H-passivated Si(100)-2×1 (one H on every dimer atom) after an uptake of 3.4 HF/nm², recoil ejection of F from the surface, outward normal impulse on an outermost fluorine atom bound to 1 surface silicon atom, 1.18 nm² simulation cell at 0 K by r2SCAN (remark: Bader's method divides the host's own bonds unreliably) -> avg. Bader charge (bonded Si neighbors, pre-kick) 2.15 e
H-terminated Si0.5Ge0.5(100)-(2×1), one H per dimer atom, with Cl replacing H at 1.6 nm⁻², recoil ejection of Cl from the surface, outward normal impulse on an outermost chlorine atom bound to 1 surface silicon atom, 1.22 nm² simulation cell at 0 K by r2SCAN (remark: Bader's method divides the host's own bonds unreliably) -> avg. Bader charge (bonded Si neighbors, pre-kick) 0.93 e